alpha-aluminium oxide
functional: r2SCAN meta-GGA
bulk modulus: 256 GPa
observed: bulk modulus 250 GPa (ceramic, hot-pressed, density 3.92 g/cm3, ultrasonic velocity)